crystal  space group  case  theory  remark  result
α-BeO  -  N interstitial (N_{i}), charge state -1, free-carrier scattering neglected, defect concentration 1 × 10²⁰ cm⁻³  PBEsol (partly with r2SCAN force constants) + T-matrix and Boltzmann transport  the same calculation in r2SCAN missed its lab check on dopants that give free carriers; the defect's scattering is probably a little low  300 K lattice thermal conductivity k_⊥c 165 W/(m·K); κ_L ∥ c at 300 K 162 W/(m·K)
clean (110) surface of molybdenum  -  N atom (bonded to 2 C and Hf) of intact adsorbed Hf(NEtMe)4, surface coverage 0.65 nm⁻²  r2SCAN ΔSCF on r2SCAN+rVV10 geometries  not checked against measurements; the hole is probably overscreened in this small cell; a charge-transfer final state, so the main line may lie higher  core-level N 1s binding-energy shift (relative to N bonded to 2 C and Hf in gaseous Hf(NEtMe)4, after adding the adsorbate-free surface's work function) 0.03 eV; final-state (screening) part of the N 1s shift (relative to N bonded to 2 C and Hf in gaseous Hf(NEtMe)4, after adding the adsorbate-free surface's work function) -1.60 eV
clean (0001) surface of ruthenium  -  band of the symmetric C-H stretch of CH3 bonded to In (2 modes per cell) at the reacting site after the step InMe3 → InMe2* + Me*, lateral cell size 1.0 nm²  rev-vdW-DF2  not checked against measurements; the product may have lower forms  absolute IR intensity A per cell (E-field perpendicular to the surface) 14 km/mol
bare rutile TiO2(110)  -  reaction MeOH → OMe* + H* (dissociative adsorption), 1.15 nm² cell  RPBE//r2SCAN+rVV10  r2SCAN+rVV10 missed its lab check on barriers; sensitive to the slab's thickness  activation energy from the adsorbed state 0.27 eV; E_TS − E(separated reactants) -0.14 eV; reverse barrier height E_b,rev 0.44 eV
α-PbO2-type TiO2 with 4 P for Ti and 1 Ti vacancy in 12 formula units  -  most stable arrangement identified, cell fully relaxed at 0 GPa  DFT-LDA  the same calculation in r2SCAN+rVV10 missed its lab check; the rutile cell is partly reconstructed; the α-PbO2-type cell is probably only metastable; the α-PbO2-type cell is partly reconstructed; these methods wrongly put other TiO2 phases below rutile; the α-PbO2-type cell's phonons weren't tested  E_rel (rutile reference) 189.2 meV per formula unit
the gas-phase protolysis Pt(MeCp)(CH3)3 + CH3C(O)OH → Pt(CH3C(O)O)(CH3)3 + MeCpH  -  MeCpH: 1-methylcyclopentadiene  transition-state theory with Eckart tunneling on ωB97M-V//ωB97X-D3(BJ)  this method missed its lab check on rates; part of the path wasn't followed, so the barrier may be higher  log10 of the high-pressure-limit rate constant (cm³ molecule⁻¹ s⁻¹) at 100 °C -25.9; log10 of the high-pressure-limit rate constant (cm³ molecule⁻¹ s⁻¹) at 200 °C -23.8; log10 of the high-pressure-limit rate constant (cm³ molecule⁻¹ s⁻¹) at 300 °C -22.4; log10 of the high-pressure-limit rate constant (cm³ molecule⁻¹ s⁻¹) at 400 °C -21.3
4H-SiC  -  P substitutional on C neighboring a Ti substitutional on Si (PC–TiSi), 4H polytype, charge +1, on the C site with 4 Si at 1.89 Å and the Si site with 4 C at 1.88 to 1.89 Å, atom: P with 3 Si at 2.16 Å and 1 Ti at 2.39 Å, part of the defect  PBEsol ΔSCF on r2SCAN geometries  such values missed their lab check, which had only other elements  P 2p BE shift referenced to the phosphorus-on-silicon defect with charge +1 -3.21 eV
amorphous-phase Ga2O3  -  H atom (neighbours Ga at 1.51 Å (which has 3 O); nearest O at 2.29 and 2.63 Å) at an O vacancy holding one H (charge +1; as H on metal; the missing O was bonded to 3 Ga; nearest metals Ga at 1.6 Å, Ga at 2.8 Å, Ga at 3.0 Å, Ga at 3.1 Å and Ga at 3.3 Å)  LAK on r2SCAN geometries  such values missed their lab check, which had only other elements; a learned potential made the glass  ²H C_Q 0.096 MHz; EFG asymmetry parameter η 0.07
beta-Si3N4  -  Bi substitutional on Si (BiSi), charge -2, spin 1/2, about Cs symmetry, nucleus: N with 2 Si at 1.66 to 1.67 Å and 1 Bi at 2.39 Å, 2.39 Å from the atom with the most spin, mean of 2 alike  PBEsol on HSE06 geometries  -  isotropic part of the nitrogen-14 hyperfine tensor 24.9 MHz; nitrogen-14 anisotropic hyperfine parameter (A∥ − a)/2 3.93 MHz; ¹⁴N quadrupole coupling constant e²qQ/h -1.81 MHz; local spin population from Voronoi analysis 0.094 electrons
C3≡Si• dangling bond near the SiO2/4H-SiC(11-20) interface  -  0.8 Å into the 4H-SiC from interface 1, total charge 0, reaction: Si-H + H2O → Si-OH + H2  r2SCAN meta-GGA  one path at one site in one model; the reactants have a lower arrangement; not checked against measurements  initial-state energy relative to the isolated neutral passivated site and gas-phase H2O -0.23 eV
CH3CH(CH)N on Co/Si-terminated CoSi2(110)  -  -  RPBE//rev-vdW-DF2  the same calculation in rev-vdW-DF2 missed its lab check  reaction energy to form it from the gases CH4, NH3 and H2 3.45 eV
V_O near an interface of HfO2/SiO2/Si(110)  -  0.5 Å into the amorphous SiO2 from interface 1, the upper (110) face of Si against SiO2, total charge 0, reaction: Si-Si + H2O → Si-OH + H-Si  r2SCAN meta-GGA  one path at one site in one model; not checked against measurements  energy of the initial state with respect to the neutral site plus free H2O -0.17 eV; final-state energy relative to the isolated neutral site and gas-phase H2O -0.83 eV
gas-phase dissociative electron attachment e⁻ + AsMe2(NHtBu) → AsMe2 + NHtBu⁻  -  -  CCSD(T)//ωB97X-D3(BJ)  not checked against measurements  thermochemical threshold E_th(0 K) 1.96 eV
AlN  -  S substitutional on N neighboring a Zr substitutional on Al (SN–ZrAl), charge -1, spin 1/2, about C1 symmetry, nucleus: Zr with 4 N at 2.13 to 2.50 Å and 1 S at 2.42 Å, part of the defect and with the most spin  HSE06 hybrid DFT  hardly checked against measurements for such a metal; the ground state is unsure; much of the isotropic part may be the PAW potential's error; the isotropic part is numerically unsure by about 3 MHz; the orbital term is left out, and may be large; the isotropic part lacks core polarization  smallest-magnitude principal value of the ⁹¹Zr hyperfine tensor 49.0 MHz; A(⁹¹Zr) principal value (middle in magnitude) 52.8 MHz; ⁹¹Zr hyperfine interaction tensor eigenvalue of greatest magnitude 85.3 MHz
diffusion of the pair of substitutional Mo and a vacancy on Al sites in bulk L12 Al3Sc  -  -  RPBE  not checked against measurements  E_mig 1.91 eV
one V atom on a free-standing octahedral (1T) ZrS2 monolayer missing one S atom from the upper face and a nearest S atom from the lower face  -  -  rev-vdW-DF2 on r2SCAN+rVV10 geometries  not checked against measurements; the empty opening is metastable; assumes that the spin changes freely  through-sheet diffusion barrier from where the atom lands 1.41 eV
wurtzite GaN  P63mc  Mn on Ga's site next to Sc on Ga's site, charge +2, spin 1, about Cs symmetry, nucleus: Ga with 4 N at 1.92 to 2.04 Å, 3.21 Å from the atom with the most spin, mean of 2 alike  PBEsol on HSE06 geometries  -  C_Q(⁶⁹Ga) 27.7 MHz; local spin population from Voronoi analysis 0.010 electrons
OsAl  Pm-3m  free-standing 0.43 nm thick (111) film, 5 atomic planes, top and bottom surfaces terminated by aluminum  PBEsol on rescaled r2SCAN geometries  this method missed its lab check on elements' work functions  work function Φ 4.78 eV
Be/Ge co-substituted wurtzite GaN with cation-site fractions of 12.5% Be and 12.5% Ge  -  0 GPa, Ga36Be6Ge6N48 quasirandom supercell, single configuration  r2SCAN+rVV10  -  average Bader charge per Ga atom 1.66 e; average Bader charge per Ge atom 2.07 e; average Bader charge per Be atom 1.73 e; average Bader charge per N atom -1.72 e
Si3N4-covered Si(111)  -  N atom (bonded to 3 Si at 1.74 to 1.82 Å; 3.4 Å from the defect's centre; 0.7 Å into the amorphous Si3N4 from the interface) at an N vacancy (charge -1; 1.2 Å into the amorphous Si3N4 from the interface) in a stack  PBEsol ΔSCF on HSE06 geometries  atoms' shifts narrowly missed their lab check; one small model of the interface  N 1s core-level shift relative to the same atom in the defect-free structure -0.72 eV; N 1s initial-state shift referenced to the same atom without the defect -0.60 eV; screening part of the defect-induced N 1s core-level shift (same atom, with vs. without the defect) -0.12 eV
RhAl  Pm-3m  Y on Rh's site, rich limits set by the pure elements or spontaneous vacancies, ignoring other compounds  RPBE on r2SCAN geometries  not checked against measurements; may not be converged with the cell's size  solution energy of Y under Rh-rich conditions, relative to bulk Y 3.50 eV; solution energy of Y under Al-rich conditions, relative to bulk Y 1.92 eV
Ti2AlC  P6_3/mmc  Ir diffusion by exchange with a vacancy, Al-site substitutional–vacancy pair, vacancy also on the Al site  r2SCAN meta-GGA  not checked against measurements; activation energies built on it missed their lab check  barrier to migration parallel to the (001) plane 0.96 eV; highest transition-state energy among the impurity hops, referenced to the ground-state impurity–vacancy complex 0.49 eV
Hf0.25Zr0.75O2:Ca (Pca2₁, 3.12% cation-site substitution, 1.56% of O sites vacant for charge balance)  -  fully relaxed, one Zr24Hf7CaO63 SQS, uniform switching through the tetragonal P4_2/nmc structure  r2SCAN+rVV10  -  transition-state volume per cation 33.90 Å^3; theoretical E_g (at the transition state) 4.28 eV
a regular Si-Si bond with added H and OH near the interface of SiO2 on Si(001) (model 3)  -  1.6 Å into the Si from interface 1  HISS  one site in one model; one charge is only metastable; a lower structure may be missing; its rebonding leaves an atom further out short of a bond; its depth differs with its charge; the same calculation in HSE06 missed its lab check  +1/0 trap level above the silicon valence band edge -0.08 eV
W  Pm-3n  dissolved Y  r2SCAN meta-GGA  this method missed its lab check on differences between solutes  Q_vac (equilibrium, from the most stable site) 5.94 eV
TiF4* dissociation to TiF3* + F* over Al-precovered, Al-terminated Al3Ti(110) (17.1 adatoms/nm²)  -  simulation cell of 1.4 nm² in the surface plane  harmonic transition-state theory on RPBE//rev-vdW-DF2  a structure isn't fully relaxed; DFT didn't follow the whole path; may be too fast, as any rise to the separated fragments isn't counted  log10 k_fwd (s⁻¹) at 200 °C 10.4; log10 k_fwd (s⁻¹) at 300 °C 10.7; log10 k_fwd (s⁻¹) at 400 °C 11.0; log10 of the reactive sticking coefficient at 300 °C -5.3
H-terminated Si(110) (one H per surface Si atom)  -  etch step (*Si)(*SiH)2Si(NH2) + HCl(g) → (*Si)(*SiH)SiCl(NH2) + *SiH2 (HCl breaking the Si-Si chain bond), periodic slab with a lateral area of 1.25 nm²  HSE06-D3(BJ)//r2SCAN+rVV10 with a ωB97M-V cluster correction  not checked against measurements  energy of adsorption before reaction (negative = favourable) -0.32 eV; product energy relative to the separated reactants 0.82 eV
Al  Fm-3m  cleavage through a sheet of interstitial B in the (111) plane, Γ_B = 3.63 nm⁻² (1 per 4 primitive 2D cells), cell charge q = 0, cleaved between atomic planes spaced by 2.30 Å  r2SCAN meta-GGA  not checked against measurements  W_sep(with B) − W_sep(pure) per B atom for rigid cleavage 0.87 eV; peak tensile stress in unrelaxed cleavage 15.1 GPa; relative change in maximum cleavage stress compared with the pristine crystal 10.9 %
TaB2  P6/mmm  Re diffusion by exchange with a vacancy, Ta-site substitutional–vacancy pair, vacancy also on the Ta site  PBEsol on r2SCAN geometries  not checked against measurements  solute–vacancy binding energy (positive = attractive) 0.10 eV
Si_int inside the layer in free-standing WSi2N4 monolayer  -  -  rev-vdW-DF2  the same atoms are lower as another defect; not checked against measurements  binding energy of the free neutral atom to the sheet (positive if bound) -3.91 eV
antiferrodistortive SrTiO3  -  Ir substitutional on Ti (IrTi), charge 0, spin 1/2, about C1 symmetry, nucleus: O with 1 Ir at 1.95 Å, 1 Ti at 2.00 Å and 3 Sr at 2.65 to 2.77 Å, 1.95 Å from the atom with the most spin  HSE06 hybrid DFT  some of the distortion may be the host's own  isotropic ¹⁷O hyperfine constant A_iso -6.61 MHz; anisotropic ¹⁷O hyperfine coupling constant b (A∥ = a + 2b) -15.3 MHz; eQV_zz/h at the ¹⁷O nucleus -5.18 MHz; EFG asymmetry parameter η 0.52; local spin population from Voronoi analysis 0.093 electrons; PAW-sphere s spin population of the atom 0.001 electrons
zinc-blende ZnS  F-43m  Ag on Zn's site next to Cl on S's site, charge 0, atom: Cl with 3 Zn at 2.47 Å and 1 Ag at 2.83 Å, part of the defect  r2SCAN ΔSCF  such values missed their lab check, which had only other elements  Cl 2p BE shift referenced to the chlorine-on-sulfur defect with charge +1 -0.56 eV; initial-state contribution to the Cl 2p core-level shift relative to substitutional Cl on the S site in charge state +1 -0.59 eV; core-hole screening contribution to the Cl 2p binding-energy shift with respect to substitutional Cl_S with charge +1 0.03 eV